[PBEsol ΔSCF on HSE06 geometries] SiO2/GaN(1-100) stack, N atom (bonded to 1 Si at 1.76 Å and 3 Ga at 1.93 to 2.00 Å; 2.0 Å from the defect's centre; 0.9 Å into the GaN from the interface) at a Ga dangling bond (backed by three N) (charge 0; spin moment 1 μB; 0.7 Å into the GaN from the interface) in a stack (remark: atoms' shifts narrowly missed their lab check; one small model of the interface; the mean of any spin-split line): core-level N 1s binding-energy shift (relative to the same atom without the defect) = -0.03 eV
[r²SCAN] copper (space group No. 225), ordered alloy formed by replacing 1 out of every 16 Cu atoms with Cr, neutral Cu15Cr cell of symmetry Im-3m, in tension along [110], other stresses relaxed: transverse strain (along [001], at 1% tensile strain) = -0.8 %, transverse strain (along [001], at 2.5% tensile strain) = -2.1 %, transverse strain (along [001], at 5% tensile strain) = -4.5 %, transverse strain (along [001], at 6.2% tensile strain) = -5.8 %, transverse strain (along [001], at 7.5% tensile strain) = -7.2 %, transverse strain (along [001], at 8.1% tensile strain) = -7.9 %
[r²SCAN] amorphous phase of In-Ga-Zn-O with 2:1:3 cation stoichiometry, O atom (bonded to 1 In, 1 Ga and 2 Zn; to 2 In, 1 Ga and 2 Zn without the defect; 3.48 Å from the defect) at interstitial H (charge -1; as H on metal; nearest metals Zn at 1.9 Å, In at 1.9 Å, Zn at 2.1 Å, Zn at 2.2 Å and In at 3.4 Å) (remark: such values missed their lab check; a learned potential made the glass; usually not the lowest form at this charge; includes a lasting rearrangement of the glass; the sign means little, as η is near 1): quadrupole coupling C_Q of ¹⁷O = -1.59 MHz, field-gradient asymmetry η = 0.94
[DD-RSH-CAM] InAl3P4 (space group P-43m), interstitial K, an ordered alloy (remark: the carriers may be the host's own; a lower state may be missing; a further charge may be stable; this method missed its lab check): only stable charge = 1 e
[r²SCAN] amorphous In-Ga oxide (In:Ga = 2:1), O atom (bonded to 2 In and 1 Ga; to 2 In and 2 Ga without the defect; 3.07 Å from the defect) at interstitial H (charge -1; as a hydroxyl; nearest metals Ga at 2.4 Å, In at 2.5 Å, In at 2.7 Å, In at 2.7 Å and In at 2.8 Å) (remark: not checked against measurements; a learned potential made the glass; metals trap two of the electrons, and in HSE06 such forms are almost never as stable as charge +1; without the cell's charged background, about 0.2 eV higher per unit of positive charge; with the core hole its sign may differ): initial-state O 1s binding-energy shift (relative to its element's mean in the defect-free film) = 0.02 eV, initial-state O 1s binding-energy shift (relative to the same atom without the defect) = -0.30 eV
[r2SCAN ΔSCF on HSE06 geometries] Al0.25Ga0.75N coherently grown on (0001)-oriented GaN, Ga atom (bonded to 4 N at 1.89 to 2.33 Å and 1 H at 1.94 Å; bonded to the added H; 4.3 Å into the Al0.25Ga0.75N from the interface at the N face (000-1) of GaN) at interstitial H (charge +1; 2.3 Å into the Al0.25Ga0.75N from the interface at the N face (000-1) of GaN) in a stack (remark: atoms' shifts narrowly missed their lab check; one small model of the interface; the alloy is an ordered stand-in; includes this model's interface dipole): core-level Ga 2p binding-energy shift (relative to the mean line inside the GaN without the defect) = 1.16 eV
[HISS] HfO2 (space group Pca21), In on Hf's site, net spin 2 μB at charge +1 and 1 μB at charge 0 (remark: the same atoms are lower as another defect; the host itself traps this carrier about as well; this method missed its lab check): transition level above valence band (+1/0) = 1.00 eV, transition level below conduction band (+1/0) = 5.97 eV
[DD-r2SCAN] elemental silicon, pair made of a substitutional Ge impurity and a substitutional Pt impurity, net spin 1 μB at charge +1 and 0 μB at charge 0 (remark: the spin is unsure; the pair isn't bound at some charges; other motions may carry the capture; the carrier changes its orbital on the way; such barriers missed their lab check, and real ones can be far lower): Marcus capture barrier (electron capture at charge +1) = 0.54 eV